Calculated properties

amorphous In-Ga-Zn oxide (In:Ga:Zn = 4:2:3), O atom (bonded to 1 In, 1 Ga and 2 Zn; 3.23 Å from the defect) at an O vacancy (charge 0; the missing O was bonded to 2 In and 2 Zn; nearest metals Zn at 1.8 Å, In at 1.9 Å, Zn at 2.1 Å, In at 2.4 Å and Ga at 3.4 Å) / HSE06 on r2SCAN geometries (remark: such values missed their lab check; a learned potential made the glass) / quadrupole coupling C_Q of ¹⁷O: -2.30 MHz
amorphous In-Zn oxide (In:Zn = 5:1), O atom (bonded to 2 In and 2 Zn; 3.72 Å from the defect) at interstitial H (charge -1; as a hydroxyl; nearest metals In at 2.4 Å, In at 2.7 Å, In at 2.8 Å, In at 2.8 Å and Zn at 3.2 Å) / r²SCAN (remark: such values missed their lab check; a learned potential made the glass; it may ionize in a larger cell; metals trap two of the electrons, and in HSE06 such forms are almost never as stable as charge +1; includes a lasting rearrangement of the glass) / quadrupole coupling C_Q of ¹⁷O: 2.26 MHz / field-gradient asymmetry η: 0.21
amorphous MgSiO3, one H2O molecule, at one cell's bottleneck, in a ring of 2 Mg, 5 Si and 7 O atoms, centred 1.65 Å from the nearest atom of the undisturbed glass, closest contact H to O 1.65 Å / r2SCAN+rVV10 (remark: not checked against measurements; a learned potential made the glass; for the intact gas, which may also react with the glass; a lower path may be missing) / barrier to permeation (highest point of the easiest path through the glass, relative to the free gas): 0.52 eV / barrier to diffusion (highest point of the easiest path through the glass, relative to the lowest site): 1.97 eV / zero-point correction to the barrier to permeation: 0.13 eV
AlN (aluminium nitride), pair made of carbon incorporated on the nitrogen sublattice and germanium incorporated on the aluminum sublattice, charge -2, atom: Al with 3 N at 1.91 to 1.92 Å and 1 C at 1.92 Å, 1.9 Å from the defect / r²SCAN / Bader charge of Al (ground state): 2.38 e / change in the Bader charge of Al (from the perfect crystal): -0.03 e
amorphous InZnO_x (In/Zn = 1/3), Zn atom (bonded to 4 O; 3.99 Å from the defect) at interstitial H (charge +1; as a hydroxyl; nearest metals Zn at 2.3 Å, Zn at 2.4 Å, Zn at 2.5 Å, Zn at 2.8 Å and In at 3.3 Å) / LAK on r2SCAN geometries (remark: such values missed their lab check; a learned potential made the glass; includes a lasting rearrangement of the glass) / quadrupole coupling C_Q of ⁶⁷Zn: 35.4 MHz
alpha-quartz SiO2 in P3221, N on O's site next to interstitial Na, charge +1, spin 1/2, about C1 symmetry, nucleus: Si with 3 O at 1.60 to 1.61 Å and 1 N at 1.73 Å, 1.73 Å from the atom with the most spin / PBEsol on HSE06 geometries (remark: the isotropic part lacks core polarization) / isotropic ²⁹Si hyperfine coupling a: 32.4 MHz / axial ²⁹Si hyperfine coupling b (A∥ = a + 2b): -0.56 MHz
monoclinic hafnium(IV) oxide in P21/c, No. 14, lithium incorporated on the hafnium sublattice, charge -1, C1 symmetry, atom: the defect's O, with 1 O, 1 Li and 1 Hf as neighbours / r²SCAN / single-atom (Einstein) wavenumber (stiffest axis, with all other atoms held): 629 cm-1 / single-atom (Einstein) wavenumber (middle axis, with all other atoms held): 396 cm-1 / single-atom (Einstein) wavenumber (softest axis, with all other atoms held): 262 cm-1
monoclinic zirconium(IV) oxide in P21/c, No. 14, pair made of fluorine incorporated on the oxygen sublattice and yttrium incorporated on the zirconium sublattice, charge +1, spin 1/2, on the O site with 3 Zr at a mean 2.09 Å, about C1 symmetry, nucleus: Zr with 7 O at 2.05 to 2.28 Å, 2.18 Å from the atom with the most spin / DD-PBE0 on HSE06 geometries (remark: the isotropic part lacks core polarization) / axial ⁹¹Zr hyperfine coupling b (A∥ = a + 2b): 0.53 MHz
H3PO4-induced splitting of Zr(OH)F2-OZr(OH)3 (ZrO2 model cluster) at its Zr–O bond under aqueous conditions, 3 additional explicit H₂O, etchant at 1 mol L⁻¹, path starting with binding of the new group at the metal center / PBE0-D3(BJ)/SMD//B3LYP-D4 (remark: this method missed its lab check; includes the metal's uptake of water; the metal may hold too few waters; forms with a further bridge, which can be much lower, were left out) / Gibbs energy of the reactant complex relative to the separated reactants (25 °C): -89.5 kJ/mol / Gibbs energy of the first transition state relative to the separated reactants (Zr-O forms, 25 °C): -79.9 kJ/mol / Gibbs energy of the first intermediate relative to the separated reactants (with the bond whole and a new group other than water on the metal, 25 °C): -123.0 kJ/mol / Gibbs energy of the second transition state relative to the separated reactants (H transfer, 25 °C): -98.6 kJ/mol / Gibbs energy of the second intermediate relative to the separated reactants (with the bond whole and a new group other than water on the metal, 25 °C): -111.9 kJ/mol / Gibbs energy of the third transition state relative to the separated reactants (Zr-O forms, 25 °C): -86.6 kJ/mol
amorphous indium gallium zinc oxide with an atomic ratio of In:Ga:Zn = 1:2:1, O atom (bonded to 2 In and 1 Ga; 2.97 Å from the defect) at an O vacancy (charge 0; the missing O was bonded to 1 In and 2 Ga; nearest metals Ga at 1.5 Å, Ga at 1.8 Å, In at 2.9 Å, In at 2.9 Å and Zn at 3.2 Å) / r²SCAN (remark: not checked against measurements; a learned potential made the glass; with the core hole its sign may differ) / initial-state O 1s binding-energy shift (relative to its element's mean in the defect-free film): -0.21 eV / initial-state O 1s binding-energy shift (relative to the same atom without the defect): 0.01 eV
bare (010) β-Ga2O3, adsorbed product of the step NH3 → NH2* + H* (NH3 dissociates at a bond to H), θ = 0.73 nm⁻² / r2SCAN on r2SCAN+rVV10 geometries (remark: the surface is metastable, as it has a lower form; the product may have lower forms) / shift of the vacuum level by the adsorbate (relative to the adsorbate-free surface): -0.81 eV
hexagonal lanthanum sesquioxide, carbon incorporated on the oxygen sublattice, charge 0, spin 1, on the O site with 6 La at a mean 2.73 Å, about C2h symmetry, nucleus: La with 6 O at 2.34 to 2.74 Å and 1 C at 2.80 Å, 2.8 Å from the atom with the most spin, mean of 2 alike / HSE (remark: the isotropic part lacks core polarization) / isotropic ¹³⁹La hyperfine coupling a: 11.1 MHz / axial ¹³⁹La hyperfine coupling b (A∥ = a + 2b): 7.37 MHz